Calculated properties

compound  symmetry  case  theory  ΔE<sub>f</sub> [eV per atom]  experiment
Pr<sub>2</sub>PdGeRu<sub>2</sub>O<sub>12</sub>  P312  -  r2SCAN+rVV10  -1.91  -
Mo(N<sub>3</sub>)<sub>2</sub>  P-3m1  -  DFT-PBEsol  0.48  -
Cu<sub>2</sub>CTe<sub>3</sub>  P-3m1  -  r2SCAN+rVV10  0.01  -
ditungsten trinitride  R-3c  -  DFT (r2SCAN)  -0.56  -
Ag2Zn2O3(O2)  P-4m2  -  DFT (r2SCAN)  -0.72  -
Zr2GeN4  Pmma  -  hybrid DFT (HSE06)  -1.12  -
CoFeSe<sub>3</sub>  Pmn2<sub>1</sub>  -  r2SCAN+rVV10  -0.21  -
lithium iron arsenide  P4/nmm  -  DFT (r2SCAN)  -0.49  -
InBS<sub>3</sub>  Cm  -  r2SCAN+rVV10  -0.55  -
ThMn<sub>4</sub>Al<sub>8</sub>  I4/mmm  -  DFT (r2SCAN)  -0.35  -
copper orthoborate  C2/m  -  r2SCAN+U  -1.59  -
NiSnTe<sub>3</sub>  P2<sub>1</sub>/m  -  r2SCAN+rVV10  -0.22  -
Al<sub>3</sub>SbO<sub>6</sub>  Cmc2<sub>1</sub>  -  r2SCAN+rVV10  -2.87  -
MgNiGe<sub>3</sub>As<sub>4</sub>  P3m1  no spin  r2SCAN+rVV10  0.04  -
strontium arsenide  R-3c  -  SCAN  -1.23  Sr3As2 (phase not stated): formation enthalpy = -147.3 kcal/mol, or -1.278 eV/atom (298 K)
Ca<sub>2</sub>Ga<sub>2</sub>TaN<sub>5</sub>  P1  no spin  DFT (r2SCAN)  -1.03  -
In<sub>2</sub>C  Pma2  -  DFT (r2SCAN)  0.01  -
Zn2Be3O3Te2  P321  -  DFT (r2SCAN)  -1.84  -
Mg4Ti3VN8  P63/mmc  -  DFT (r2SCAN)  -1.45  -
ZnAl<sub>3</sub>O<sub>5</sub>  P3  -  DFT (r2SCAN)  -2.87  -
YAl3N4  Pmc21  -  DFT (r2SCAN)  -1.67  -
InMo<sub>3</sub>N<sub>5</sub>  P6<sub>3</sub>/mmc  -  DFT (r2SCAN)  -0.41  -
TiMo<sub>6</sub>Se<sub>8</sub>  P-1  -  r2SCAN+rVV10  -0.72  -
Ca<sub>3</sub>ZrO<sub>5</sub>  Pnnm  -  DFT (r2SCAN)  -3.36  -